DFT results

Formula, Symmetry, Functional, Volume [Å³/atom]
CsAsO2, P-4, r2SCAN, 25.7
GaCoRh2, I4/mmm, r2SCAN, 13.2